Relaxed structures from a DFT study of an O vacancy holding one H in amorphous Sn-Zn oxide (Sn:Zn = 2:1)

They can include metastable forms and reference structures, such as a clean host or a free molecule. Learned potentials proposed many of the starting structures, and made any amorphous part.

A periodic cell (HO94Sn38Zn19, net moment 1 μB), relaxed in HSE06:
152
Lattice="12.5189 0 0 0 12.5189 0 0 0 12.5189" pbc="T T T"
O 4.24 3.707 0.042
Sn 4.545 5.649 0.099
O 6.104 10.603 0.174
O 8.001 2.917 0.287
Sn 4.777 12.045 0.354
O 3.228 0.91 0.535
O 11.096 3.901 0.455
O 8.187 0.349 0.582
O 1.188 8.831 0.625
O 11.212 0.262 0.715
O 8.788 5.674 0.683
Sn 7.912 10.872 0.698
Sn 11.687 2.135 1.161
O 3.085 6.697 1.25
O 7.6 8.23 1.249
Zn 5.064 2.144 1.303
Sn 1.853 12.274 1.518
Sn 3.592 8.828 1.637
O 3.483 10.884 1.551
Zn 12.333 5.223 1.676
O 5.641 5.723 1.78
Sn 8.243 1.824 2.034
Zn 9.397 8.786 1.96
O 5.493 0.199 2.115
O 0.808 1.491 2.097
O 0.565 11.055 2.331
Zn 11.132 11.577 2.31
O 10.118 2.145 2.414
O 6.587 2.823 2.461
Zn 9.392 5.621 2.469
Sn 0.441 9.004 2.539
O 8.71 10.804 2.498
O 12.358 7.071 2.601
O 11.02 9.566 2.596
O 3.938 2.979 2.676
O 1.273 4.249 2.671
Sn 6.796 7.213 2.775
O 5.142 8.5 2.858
Zn 2.382 5.842 3.092
Sn 5.425 4.255 3.234
O 10.965 4.931 3.177
O 2.332 8.567 3.159
O 2.773 0.496 3.314
Sn 2.101 2.501 3.324
O 8.926 7.327 3.328
O 7.877 0.802 3.742
O 7.053 5.37 3.802
Sn 4.583 12.137 3.769
O 3.926 5.271 4.136
O 6.357 10.86 4.305
Sn 11.922 6.149 4.389
Sn 8.339 11.367 4.366
O 10.613 11.855 4.379
O 0.331 9.287 4.625
O 6.846 7.972 4.673
Zn 11.001 9.769 4.663
O 3.79 10.604 4.732
O 0.189 1.618 4.845
O 1.349 6.445 4.763
Sn 5.27 9.233 4.937
O 5.157 0.831 5.194
O 2.28 3.257 5.185
O 5.686 3.468 5.162
O 9.136 9.699 5.215
O 10.869 7.551 5.433
Sn 8.765 7.707 5.399
Sn 1.869 8.284 5.399
Sn 6.982 1.524 5.467
O 3.809 7.872 5.568
O 11.86 4.691 5.85
O 8.894 5.717 5.778
Sn 11.513 0.332 5.891
Sn 7.13 4.833 5.851
O 8.187 3.03 6.012
Sn 3.891 4.423 5.975
O 8.21 12.435 6.061
Sn 0.462 3.062 6.166
H 2.941 0.464 6.329
O 5.461 5.849 6.251
Zn 2.344 11.511 6.388
Zn 10.188 4.695 6.824
O 2.21 9.671 6.831
O 5.717 8.876 6.936
O 0.447 11.966 6.91
Zn 4.414 1.176 7.123
O 11.421 2.002 7.095
Zn 11.505 7.868 7.25
O 1.019 7.369 7.333
O 6.437 1.511 7.42
O 3.94 3.057 7.447
Sn 4.562 7.244 7.398
O 8.455 7.803 7.415
O 10.475 11.74 7.37
O 3.276 5.648 7.541
O 1.335 3.886 7.678
O 7.072 4.623 7.871
O 6.696 11.067 7.926
Sn 8.543 11.871 7.998
Sn 7.734 2.809 8.222
Zn 0.611 5.632 8.179
O 11.003 6.207 8.166
O 12.12 9.358 8.208
O 9.579 3.79 8.434
Sn 7.193 8.992 8.375
O 8.977 1.206 8.556
Sn 1.595 8.902 8.603
Sn 12.042 11.284 8.65
O 4.166 12.466 8.673
O 3.532 8.28 8.913
Sn 2.97 4.032 8.973
O 5.926 7.19 8.983
O 8.835 10.127 8.979
Sn 10.717 2.143 9.112
O 1.516 10.895 9.341
Sn 9.585 6.11 9.519
O 12.165 3.27 9.623
Zn 6.354 5.309 9.559
Sn 5.671 11.548 9.61
O 11.709 0.471 9.687
O 4.68 4.464 9.926
O 1.496 5.134 9.941
O 6.876 2.638 10.039
O 5.977 9.56 9.974
Sn 2.588 0.052 10.104
O 3.06 2.286 10.235
O 7.391 12.274 10.311
O 8.125 5.155 10.5
O 8.952 7.745 10.454
O 1.137 8.321 10.497
Sn 4.758 8.027 10.575
Zn 9.803 9.551 10.62
O 11.513 10.539 10.591
Zn 5.02 2.739 10.784
O 9.618 2.321 10.934
O 10.736 5.307 10.926
O 4.157 11.585 11.017
O 3.442 6.451 11.118
Sn 0.037 4.351 11.173
Sn 7.73 1.433 11.38
Zn 0.746 10.007 11.491
Zn 11.795 12.282 11.514
O 5.952 6.799 11.708
Sn 9.307 4.195 11.958
Sn 1.856 7.258 12.031
O 1.267 11.858 12.037
O 5.72 1.271 12.079
Zn 7.918 7.125 12.118
O 3.714 8.797 12.148
Zn 2.579 2.575 12.187
O 0.696 2.772 12.27
O 0.599 5.796 12.467
O 9.379 9.876 12.491

A periodic cell (HO94Sn38Zn19, charge -1), relaxed in r2SCAN:
152
Lattice="12.5189 0 0 0 12.5189 0 0 0 12.5189" pbc="T T T"
O 0.63 5.712 0.007
O 7.976 3.116 0.234
O 4.052 3.641 0.319
O 11.081 3.951 0.356
O 6.1 10.562 0.372
Sn 7.941 11.117 0.419
Sn 4.718 11.967 0.371
O 3.144 0.817 0.47
O 8.861 5.834 0.536
O 11.124 0.252 0.644
O 8.236 0.565 0.655
O 1.097 8.827 0.672
Sn 11.661 2.132 1.059
O 7.527 8.222 1.248
Zn 4.964 2.103 1.284
O 2.912 6.805 1.421
Sn 1.777 12.222 1.55
O 5.549 5.685 1.629
Zn 12.33 5.172 1.685
Sn 3.546 8.767 1.728
O 3.451 10.848 1.659
Zn 9.25 8.896 1.915
O 0.767 1.478 2.041
Sn 8.256 2.036 2.045
O 5.403 0.25 2.098
Zn 10.996 11.543 2.226
Zn 9.52 5.829 2.286
O 8.744 10.926 2.324
O 10.16 2.229 2.396
O 6.503 2.849 2.421
O 0.436 11.065 2.385
O 12.37 7.045 2.608
Sn 0.369 9.01 2.583
O 10.924 9.518 2.607
Sn 6.74 7.171 2.748
O 3.873 2.822 2.819
O 1.176 4.219 2.813
O 5.102 8.457 2.943
Sn 5.269 4.27 3.143
O 10.907 4.937 3.128
Zn 2.332 5.826 3.068
O 8.885 7.349 3.3
O 2.28 8.737 3.299
O 2.652 0.407 3.372
Sn 1.991 2.429 3.418
O 7.852 0.856 3.655
O 6.925 5.363 3.743
Sn 4.514 12.127 3.745
O 3.861 5.296 4.159
O 6.331 10.855 4.2
Sn 8.314 11.394 4.215
O 10.615 11.875 4.299
Sn 11.937 6.094 4.372
O 6.845 7.939 4.7
O 0.238 9.278 4.698
Zn 10.936 9.789 4.667
O 0.304 1.682 4.785
O 1.359 6.442 4.787
O 3.796 10.65 4.892
Sn 5.307 9.247 4.97
O 5.637 3.465 5.122
O 5.074 0.817 5.184
O 9.071 9.719 5.204
Sn 6.891 1.567 5.327
O 2.354 3.209 5.289
O 10.845 7.509 5.392
Sn 8.763 7.685 5.386
Sn 1.878 8.304 5.381
O 3.848 7.901 5.613
O 8.879 5.686 5.709
Sn 11.64 0.298 5.772
O 11.851 4.63 5.814
Sn 7.102 4.815 5.77
O 8.192 3.019 5.867
O 8.159 12.41 5.935
Sn 3.904 4.435 6.032
Sn 0.53 3.074 6.236
O 5.467 5.87 6.254
Zn 2.5 11.424 6.434
Zn 10.161 4.651 6.744
O 0.574 11.935 6.812
H 3.161 0.291 6.906
O 2.205 9.604 6.883
O 5.834 8.927 6.984
O 11.529 1.921 7.059
Zn 11.578 7.867 7.132
O 10.58 11.707 7.221
Zn 4.514 1.234 7.336
O 6.485 1.501 7.295
O 1.027 7.305 7.362
Sn 4.624 7.309 7.429
O 8.524 7.661 7.501
O 4.07 3.168 7.609
O 1.414 3.993 7.69
O 3.37 5.715 7.674
O 7.071 4.548 7.799
Sn 8.625 11.798 7.776
O 11.005 6.185 8.047
Sn 7.795 2.734 8.119
O 6.741 11.137 8.109
Zn 0.476 5.608 8.238
O 12.083 9.29 8.224
O 9.616 3.64 8.284
Sn 7.286 8.925 8.501
O 8.981 1.066 8.583
Sn 12.119 11.244 8.572
Sn 1.589 8.805 8.665
O 8.965 10.114 8.832
O 5.973 7.19 8.996
O 3.588 8.332 8.974
Sn 10.743 2.087 9.075
Sn 3.008 4.207 9.088
O 4.698 0.551 9.21
O 1.512 10.78 9.336
Zn 6.413 5.291 9.45
Sn 9.551 6.303 9.368
O 12.128 3.349 9.532
O 11.757 0.432 9.641
O 6.905 2.521 9.928
Sn 5.835 11.573 9.857
O 1.443 5.268 9.965
O 6.115 9.534 10.113
O 2.99 2.597 10.269
O 4.89 4.464 10.262
O 8.182 5.181 10.312
O 8.797 7.892 10.334
Sn 2.457 12.493 10.3
Zn 4.954 2.272 10.359
O 1.133 8.23 10.57
Zn 9.811 9.624 10.557
O 11.516 10.519 10.554
Sn 4.767 8.075 10.66
O 10.748 5.466 10.798
O 9.642 2.367 10.9
O 7.562 12.054 10.861
O 4.147 11.342 11.042
Sn 0.004 4.378 11.142
O 3.477 6.432 11.176
Sn 7.745 1.527 11.423
Zn 0.657 9.892 11.532
Zn 11.78 12.24 11.481
O 6.045 6.83 11.654
Sn 9.332 4.317 11.823
O 5.687 1.232 12.028
Zn 7.922 7.296 12.086
O 1.178 11.721 12.105
Zn 2.54 2.58 12.179
O 0.626 2.698 12.172
Sn 4.8 5.332 12.237
Sn 1.891 7.211 12.155
O 3.669 8.781 12.218
O 9.323 9.866 12.416

A periodic cell (HO94Sn38Zn19, charge -1), relaxed in HSE06:
152
Lattice="12.5189 0 0 0 12.5189 0 0 0 12.5189" pbc="T T T"
O 0.652 5.7 0.006
O 7.993 3.078 0.252
O 4.106 3.63 0.283
O 11.107 3.906 0.399
O 6.106 10.58 0.354
Sn 7.936 11.12 0.436
Sn 4.72 11.967 0.372
O 3.154 0.809 0.476
O 8.872 5.775 0.561
O 11.147 0.264 0.656
O 8.24 0.553 0.658
O 1.111 8.82 0.668
Sn 11.683 2.12 1.104
O 7.519 8.19 1.244
Zn 4.99 2.099 1.292
O 2.891 6.826 1.424
Sn 1.797 12.221 1.549
O 5.542 5.685 1.607
O 3.439 10.841 1.619
Zn 12.336 5.183 1.698
Sn 3.517 8.775 1.702
Zn 9.239 8.913 1.921
O 5.39 0.234 2.106
O 0.781 1.467 2.068
Sn 8.259 2.01 2.054
Zn 11.044 11.569 2.25
Zn 9.488 5.811 2.332
O 8.696 10.918 2.343
O 10.151 2.216 2.404
O 6.527 2.859 2.431
O 0.473 11.062 2.389
O 12.347 7.062 2.614
Sn 0.364 9.012 2.568
O 10.935 9.552 2.574
Sn 6.709 7.184 2.739
O 3.88 2.847 2.803
O 1.193 4.203 2.793
O 5.073 8.467 2.911
Sn 5.282 4.278 3.131
Zn 2.331 5.818 3.073
O 10.917 4.958 3.152
O 8.867 7.364 3.298
O 2.266 8.751 3.284
O 2.678 0.426 3.364
Sn 2.011 2.438 3.418
O 7.843 0.851 3.668
O 6.906 5.393 3.738
Sn 4.522 12.149 3.767
O 3.871 5.287 4.149
O 6.293 10.862 4.207
Sn 8.262 11.389 4.216
O 10.659 11.902 4.32
Sn 11.911 6.133 4.386
Zn 10.935 9.836 4.635
O 6.813 7.976 4.662
O 0.219 9.255 4.677
O 0.321 1.685 4.808
O 1.331 6.458 4.781
Sn 5.254 9.243 4.931
O 3.776 10.661 4.867
O 5.642 3.48 5.112
O 9.064 9.741 5.132
O 5.102 0.831 5.19
Sn 6.913 1.58 5.34
O 2.341 3.242 5.276
Sn 1.86 8.31 5.349
O 10.816 7.512 5.41
Sn 8.73 7.722 5.356
O 3.815 7.886 5.58
O 8.839 5.726 5.725
Sn 11.658 0.306 5.795
O 8.185 3.043 5.849
O 11.842 4.66 5.832
Sn 7.093 4.823 5.774
O 8.156 12.397 5.939
Sn 3.913 4.43 6.011
Sn 0.515 3.098 6.219
O 5.459 5.87 6.257
Zn 2.488 11.399 6.442
Zn 10.13 4.689 6.752
O 0.568 11.925 6.831
H 3.18 0.254 6.933
O 5.72 8.969 6.945
O 2.18 9.569 6.871
O 11.54 1.923 7.06
Zn 11.538 7.859 7.161
O 10.583 11.712 7.241
Zn 4.537 1.231 7.343
O 6.511 1.525 7.294
O 0.983 7.289 7.393
Sn 4.586 7.305 7.402
O 8.442 7.828 7.378
O 4.063 3.165 7.579
O 3.353 5.694 7.638
O 1.395 3.946 7.707
O 7.078 4.544 7.798
Sn 8.635 11.805 7.784
Sn 7.802 2.745 8.141
O 10.959 6.185 8.093
O 6.734 11.157 8.093
Zn 0.502 5.589 8.245
O 12.076 9.297 8.225
O 9.623 3.613 8.274
Sn 7.202 9.008 8.389
O 8.982 1.065 8.584
Sn 12.12 11.24 8.585
Sn 1.566 8.787 8.66
O 5.962 7.221 8.942
O 8.904 10.129 8.863
O 3.558 8.288 8.963
Sn 10.745 2.079 9.072
Sn 3.024 4.187 9.062
O 4.737 0.552 9.21
O 1.506 10.752 9.335
Zn 6.452 5.339 9.444
Sn 9.65 6.258 9.522
O 11.755 0.43 9.635
O 12.102 3.339 9.573
O 6.922 2.517 9.942
Sn 5.843 11.578 9.866
O 1.471 5.219 9.97
O 6.078 9.537 10.055
O 4.901 4.492 10.223
O 3.018 2.604 10.258
O 8.234 5.138 10.344
Sn 2.459 12.477 10.296
Zn 4.971 2.269 10.361
O 8.924 7.84 10.419
Sn 4.764 8.062 10.63
O 1.14 8.211 10.57
Zn 9.8 9.631 10.564
O 11.517 10.527 10.556
O 9.634 2.35 10.904
O 10.807 5.408 10.895
O 7.554 12.062 10.859
O 4.166 11.359 11.043
Sn 0.06 4.334 11.169
O 3.485 6.429 11.195
Sn 7.747 1.516 11.429
Zn 0.663 9.887 11.522
Zn 11.802 12.246 11.487
O 6.058 6.804 11.591
Sn 9.362 4.258 11.874
O 5.702 1.219 12.041
Zn 7.936 7.242 12.106
O 1.182 11.719 12.117
Zn 2.576 2.567 12.169
O 0.657 2.687 12.207
Sn 4.819 5.323 12.202
Sn 1.897 7.203 12.155
O 3.693 8.762 12.2
O 9.311 9.888 12.429

A periodic cell (O95Sn38Zn19), relaxed in r2SCAN:
152
Lattice="12.5189 0 0 0 12.5189 0 0 0 12.5189" pbc="T T T"
O 4.027 3.573 0.108
Sn 4.51 5.468 0.056
O 8.053 3.081 0.265
Sn 4.651 11.99 0.316
O 11.12 3.957 0.371
Sn 8.011 11.119 0.398
O 3.183 0.853 0.546
O 11.115 0.229 0.649
O 8.868 5.818 0.564
O 8.268 0.548 0.685
O 1.344 8.813 0.716
Sn 11.671 2.112 1.044
Zn 4.999 2.109 1.228
O 7.475 8.186 1.206
O 3.056 6.612 1.269
O 3.471 10.813 1.596
Sn 1.788 12.206 1.553
Zn 12.326 5.175 1.653
O 5.593 5.642 1.744
Sn 3.533 8.737 1.668
Zn 9.254 8.854 1.858
O 0.788 1.462 2.013
O 5.459 0.144 2.052
Sn 8.307 2.008 2.071
Zn 11.084 11.516 2.217
Zn 9.488 5.779 2.325
O 8.645 10.813 2.318
O 10.207 2.222 2.419
O 6.534 2.787 2.412
O 0.508 11.023 2.454
O 12.41 7.016 2.587
Sn 0.412 8.972 2.57
O 10.957 9.499 2.552
O 3.924 2.854 2.734
O 1.216 4.2 2.703
Sn 6.753 7.168 2.769
O 5.097 8.458 2.912
O 10.921 4.93 3.13
Zn 2.36 5.77 3.067
Sn 5.369 4.209 3.214
Sn 2.044 2.427 3.331
O 8.893 7.358 3.285
O 2.319 8.55 3.261
O 2.706 0.408 3.355
O 7.895 0.808 3.672
Sn 4.569 12.107 3.729
O 7.012 5.333 3.773
O 3.901 5.254 4.136
O 6.327 10.824 4.229
Sn 8.332 11.334 4.223
O 10.591 11.814 4.266
Sn 11.934 6.089 4.37
Zn 10.966 9.717 4.631
O 0.267 1.618 4.728
O 6.846 7.929 4.7
O 0.286 9.213 4.667
O 1.371 6.358 4.785
O 3.776 10.656 4.877
Sn 5.295 9.222 4.987
O 5.69 3.411 5.139
O 5.119 0.781 5.196
O 2.335 3.19 5.199
O 9.102 9.674 5.199
Sn 6.966 1.52 5.348
O 10.87 7.513 5.409
Sn 8.774 7.656 5.384
Sn 1.893 8.207 5.38
O 3.87 7.851 5.601
Sn 11.598 0.269 5.742
O 8.921 5.663 5.71
O 11.871 4.616 5.804
Sn 7.146 4.786 5.81
O 8.243 2.996 5.893
Sn 3.902 4.402 5.989
O 8.159 12.333 5.961
Sn 0.514 3.016 6.144
O 5.488 5.822 6.217
Zn 2.432 11.361 6.31
O 0.541 11.87 6.724
Zn 10.203 4.641 6.755
O 2.235 9.538 6.851
O 11.513 1.906 7.024
O 5.85 8.861 7.005
Zn 4.652 1.193 7.249
Zn 11.601 7.854 7.184
O 10.579 11.716 7.243
O 6.567 1.464 7.313
Sn 4.641 7.219 7.418
O 1.03 7.251 7.393
O 4.033 3.055 7.482
O 8.518 7.588 7.5
O 3.102 0.116 7.559
O 1.395 3.894 7.629
O 3.352 5.628 7.604
O 7.064 4.53 7.838
Sn 8.63 11.78 7.832
Sn 7.837 2.736 8.143
O 11.013 6.185 8.071
Zn 0.485 5.519 8.229
O 12.198 9.335 8.197
O 6.778 11.073 8.245
O 9.634 3.675 8.313
Sn 7.33 8.877 8.508
O 9.028 1.075 8.581
Sn 1.641 8.804 8.621
Sn 12.146 11.291 8.563
O 9.037 10.048 8.798
O 3.601 8.278 8.946
Sn 2.969 3.991 8.966
O 5.942 7.044 9.008
Sn 10.784 2.092 9.056
O 5.032 0.532 9.341
Sn 9.496 6.243 9.341
O 1.603 10.966 9.365
Sn 3.004 -0.001 9.536
O 12.123 3.412 9.468
O 11.876 0.492 9.626
Zn 6.303 5.122 9.566
O 7.019 2.583 9.986
O 4.671 4.169 10.037
O 1.518 5.09 9.951
O 2.84 1.986 10.096
O 6.161 9.383 10.128
Sn 6.021 11.438 10.105
O 8.763 7.856 10.311
Zn 5.065 2.277 10.433
O 8.138 5.165 10.359
O 1.176 8.344 10.546
Zn 9.867 9.595 10.547
O 11.564 10.554 10.508
Sn 4.804 7.912 10.603
O 10.727 5.454 10.79
O 7.838 12.074 10.816
O 9.742 2.362 10.926
O 4.044 11.368 10.934
Sn 12.504 4.36 11.131
O 3.436 6.361 11.091
Sn 7.863 1.521 11.431
Zn 0.893 10.065 11.434
Zn 11.848 12.27 11.472
O 5.962 6.591 11.668
Sn 9.346 4.321 11.841
O 5.749 1.204 12.027
Zn 2.505 2.396 12.05
O 0.617 2.672 12.118
Sn 1.884 7.215 12.058
Zn 7.847 7.187 12.063
O 3.796 8.702 12.181
O 1.151 11.79 12.182
O 9.35 9.816 12.408
O 6.15 10.762 12.396
O 0.585 5.776 12.455

A periodic cell (HO94Sn38Zn19, charge +1), relaxed in r2SCAN:
152
Lattice="12.5189 0 0 0 12.5189 0 0 0 12.5189" pbc="T T T"
Sn 4.572 5.644 0.139
O 8.005 2.939 0.308
Sn 4.648 11.946 0.33
O 3.224 0.886 0.539
O 11.056 3.979 0.483
O 8.199 0.333 0.592
O 8.716 5.801 0.683
Sn 7.927 10.816 0.698
O 11.149 0.177 0.759
O 1.506 8.801 0.885
Sn 11.598 2.096 1.095
O 7.542 8.377 1.22
Zn 4.958 2.073 1.306
O 3.092 6.623 1.31
Zn 12.298 5.221 1.697
Sn 3.51 8.731 1.722
O 3.527 10.852 1.741
Sn 1.813 12.295 1.654
O 5.673 5.733 1.798
Zn 9.442 8.749 1.897
O 5.543 0.108 2.027
O 0.778 1.535 2.081
Sn 8.213 1.802 2.053
Zn 11.056 11.516 2.337
O 10.094 2.158 2.421
Zn 9.405 5.6 2.44
O 0.532 11.062 2.442
O 6.501 2.705 2.497
O 8.811 10.854 2.468
O 3.871 3.059 2.576
O 12.461 7.042 2.648
O 11.027 9.503 2.631
Sn 6.841 7.188 2.733
Sn 0.476 9.005 2.662
O 1.2 4.307 2.776
O 5.15 8.439 2.895
Sn 5.415 4.231 3.221
O 10.943 4.931 3.188
Zn 2.361 5.874 3.158
O 2.817 0.516 3.342
Sn 2.071 2.549 3.299
O 8.924 7.325 3.251
O 2.383 8.622 3.39
Sn 4.608 12.02 3.673
O 7.886 0.79 3.784
O 7.082 5.287 3.769
O 3.925 5.25 4.154
O 6.451 10.721 4.174
Sn 11.979 6.092 4.421
Sn 8.379 11.34 4.389
O 10.555 11.82 4.435
O 6.893 7.793 4.711
O 0.3 9.306 4.724
Zn 10.979 9.72 4.728
O 0.154 1.592 4.856
O 1.394 6.44 4.864
Sn 5.388 9.097 4.925
O 4.048 10.629 5.024
O 5.174 0.596 5.242
O 2.309 3.193 5.207
O 5.69 3.406 5.17
O 9.116 9.623 5.261
Sn 6.912 1.56 5.443
O 10.898 7.525 5.409
Sn 8.837 7.597 5.39
Sn 1.885 8.336 5.501
O 3.857 7.888 5.637
O 8.953 5.592 5.662
O 11.802 4.61 5.824
Sn 7.117 4.863 5.831
Sn 11.468 0.337 5.939
O 8.246 3.035 6.019
Sn 3.855 4.443 6.014
O 8.023 12.371 6.105
Sn 0.478 3.042 6.17
O 5.438 5.842 6.249
Zn 10.034 4.09 6.43
Zn 4.768 11.548 6.74
O 2.264 9.751 6.902
O 5.894 8.87 7.008
O 11.289 2.113 7.053
O 0.456 12.185 7.061
Zn 11.511 7.933 7.217
Zn 2.343 11.708 7.335
O 6.36 1.673 7.384
Sn 4.571 7.278 7.437
O 1.045 7.399 7.36
O 10.392 11.834 7.43
Zn 4.351 1.288 7.482
O 3.833 3.106 7.532
O 8.545 7.455 7.453
O 1.296 4.014 7.63
O 3.285 5.692 7.595
O 7.04 4.675 7.881
Sn 8.364 11.934 8.046
O 12.1 9.435 8.146
O 6.292 11.421 8.063
Sn 7.713 2.872 8.241
Zn 0.377 5.637 8.202
O 11.117 6.384 8.265
O 9.559 3.914 8.388
O 8.951 1.303 8.52
Sn 7.337 8.6 8.554
Sn 1.551 8.94 8.623
Sn 11.99 11.353 8.717
O 8.655 10.104 8.795
O 3.562 8.321 8.948
Sn 2.81 4.175 9.006
O 5.894 7.086 9.015
Sn 10.739 2.151 9.141
O 1.543 10.975 9.214
Sn 9.498 5.962 9.258
O 4.753 0.822 9.504
O 12.119 3.442 9.501
Zn 6.335 5.289 9.643
H 3.88 0.484 9.771
O 11.776 0.561 9.802
O 4.658 4.394 9.876
O 1.383 5.297 9.967
O 6.11 9.428 10.029
Sn 5.819 11.433 10.03
O 6.838 2.649 10.1
O 8.676 7.754 10.174
O 2.858 2.507 10.327
O 7.645 12.277 10.259
O 11.239 10.598 10.446
O 8.077 5.14 10.481
Zn 9.687 9.52 10.491
Sn 4.735 8.03 10.621
O 1.403 8.672 10.655
Sn 4.862 2.601 10.767
O 9.633 2.392 10.933
O 10.639 5.377 10.873
O 4.002 11.377 10.989
Zn 2.058 10.587 11.098
Sn 12.458 4.387 11.177
O 3.416 6.451 11.179
Sn 7.841 1.433 11.404
Zn 1.834 1.405 11.575
Zn 11.726 12.005 11.611
O 5.962 6.771 11.691
O 5.716 1.192 12.027
Sn 9.262 4.301 11.972
Zn 7.881 7.233 12.05
O 0.428 2.596 12.109
Sn 1.793 7.299 12.059
O 1.224 12.028 12.145
O 3.886 8.875 12.248
O 6.22 10.852 12.277
O 9.343 9.767 12.41
O 4.73 3.686 12.505
O 0.533 5.83 12.489

A periodic cell (HO94Sn38Zn19, charge +1), relaxed in HSE06:
152
Lattice="12.5189 0 0 0 12.5189 0 0 0 12.5189" pbc="T T T"
Sn 4.569 5.657 0.146
O 8.028 2.94 0.314
Sn 4.653 11.957 0.337
O 3.233 0.884 0.545
O 11.083 3.955 0.479
O 8.21 0.371 0.601
O 8.751 5.773 0.674
Sn 7.944 10.887 0.679
O 11.174 0.191 0.771
O 1.507 8.789 0.885
Sn 11.632 2.097 1.112
O 7.532 8.306 1.224
Zn 4.997 2.091 1.291
O 3.104 6.637 1.306
Zn 12.327 5.239 1.692
Sn 3.503 8.741 1.713
O 3.518 10.85 1.695
Sn 1.84 12.294 1.657
O 5.665 5.731 1.804
Zn 9.405 8.785 1.915
O 5.535 0.1 2.035
O 0.801 1.532 2.102
Sn 8.237 1.826 2.065
O 10.112 2.168 2.412
Zn 9.423 5.634 2.439
O 0.569 11.061 2.446
Zn 11.113 11.541 2.362
O 6.533 2.731 2.489
O 8.755 10.836 2.467
O 3.91 3.058 2.572
O 11.035 9.531 2.606
O 1.247 4.301 2.722
O 12.452 7.062 2.652
Sn 6.823 7.189 2.742
Sn 0.478 9.009 2.656
O 5.136 8.449 2.888
Sn 5.431 4.234 3.227
O 10.967 4.958 3.177
Zn 2.368 5.877 3.163
O 2.847 0.526 3.331
Sn 2.112 2.566 3.27
O 8.913 7.333 3.266
O 2.378 8.626 3.378
Sn 4.63 12.044 3.696
O 7.897 0.806 3.79
O 7.057 5.312 3.786
O 3.925 5.224 4.156
O 6.44 10.739 4.201
Sn 11.964 6.12 4.421
Sn 8.368 11.349 4.385
O 10.546 11.833 4.451
O 6.874 7.818 4.697
O 0.293 9.285 4.71
Zn 10.973 9.729 4.699
O 0.12 1.565 4.891
O 1.373 6.451 4.853
Sn 5.367 9.104 4.912
O 4.047 10.639 5.005
O 5.199 0.612 5.247
O 2.279 3.2 5.177
O 5.7 3.409 5.166
O 9.109 9.634 5.215
O 10.879 7.525 5.413
Sn 8.816 7.62 5.375
Sn 6.932 1.564 5.457
Sn 1.872 8.331 5.493
O 3.842 7.891 5.63
O 8.919 5.617 5.672
O 11.796 4.61 5.8
Sn 7.108 4.862 5.84
Sn 11.449 0.332 5.97
O 8.24 3.048 6.023
Sn 3.853 4.43 6.003
O 8.028 12.373 6.106
Sn 0.454 3.04 6.151
O 5.429 5.829 6.258
Zn 10.027 4.155 6.46
Zn 4.772 11.513 6.757
O 2.242 9.72 6.901
O 5.853 8.884 7.001
O 11.29 2.097 7.078
O 0.42 12.142 7.072
Zn 11.479 7.912 7.239
Zn 2.315 11.686 7.338
O 6.376 1.69 7.385
Sn 4.554 7.269 7.421
O 1.022 7.389 7.366
O 8.529 7.547 7.399
O 10.375 11.822 7.448
Zn 4.376 1.285 7.491
O 3.806 3.091 7.496
O 1.27 3.969 7.631
O 3.273 5.671 7.565
O 7.057 4.675 7.883
Sn 8.36 11.936 8.046
O 6.309 11.437 8.089
Sn 7.723 2.878 8.247
Zn 0.383 5.622 8.203
O 12.085 9.413 8.167
O 11.083 6.335 8.25
O 9.558 3.903 8.406
O 8.938 1.296 8.53
Sn 7.314 8.61 8.535
Sn 1.533 8.921 8.621
Sn 11.973 11.329 8.728
O 8.611 10.12 8.825
O 3.545 8.282 8.937
Sn 2.808 4.148 8.978
O 5.887 7.093 8.991
Sn 10.733 2.137 9.143
O 1.524 10.945 9.215
Sn 9.523 5.94 9.321
O 4.779 0.825 9.52
O 12.098 3.417 9.543
Zn 6.341 5.297 9.639
H 3.91 0.487 9.782
O 11.752 0.542 9.793
O 4.659 4.374 9.826
O 1.394 5.247 9.953
O 6.082 9.421 10.018
Sn 5.837 11.43 10.049
O 6.84 2.656 10.099
O 8.679 7.726 10.146
O 2.878 2.498 10.311
O 7.638 12.29 10.303
O 8.096 5.122 10.5
Zn 9.669 9.52 10.496
O 11.233 10.592 10.458
Sn 4.722 8.012 10.601
O 1.414 8.653 10.648
Sn 4.868 2.615 10.758
O 9.62 2.39 10.926
O 10.665 5.364 10.9
O 4.03 11.386 10.999
Zn 2.063 10.588 11.091
Sn 12.485 4.369 11.188
O 3.412 6.44 11.186
Sn 7.833 1.456 11.407
Zn 1.861 1.412 11.585
Zn 11.745 12.009 11.613
O 5.947 6.747 11.659
O 5.718 1.22 12.036
Sn 9.291 4.279 11.982
O 0.461 2.601 12.135
Zn 7.868 7.192 12.063
Sn 1.81 7.306 12.062
O 3.881 8.839 12.236
O 1.24 12.028 12.157
O 6.229 10.873 12.296
O 9.297 9.771 12.411
O 4.723 3.712 12.478
O 0.552 5.837 12.466
